DFT results

Crystal  Space group  Functional  Remark  Enthalpy of formation [eV/atom]
RbSnSb  R3m  PET-MAD-S 1.6 (machine-learned potential)  -  -0.45
InCaSCl  R3m  rVV10  -  -1.71
SrNi2Cu3  P6/mmm  MS0  -  0.03
NbRuCN  Amm2  r²SCAN  -  -0.20
intermetallic Ca2PtNi3  R-3m  PBEsol  -  -0.42
calcium iridium copper silicide CaIrCuSi2  I-4m2  LDA  -  -0.67
intermetallic Ru5Ag3  Amm2  r2SCAN+SOC  -  0.56
V2GeSi3  Amm2  PBEsol  -  -0.43
GeSc2STe3  R3m  rev-vdW-DF2  -  -1.17
Zn4Se3Te  Cm  r2SCAN+SOC  doubtful: it includes the strain energy of another functional's geometry  -0.75
Sr3GeO5  P-43m  r²SCAN  -  -2.73
intermetallic WTaRuNi  Pmmm  AM05  -  -0.10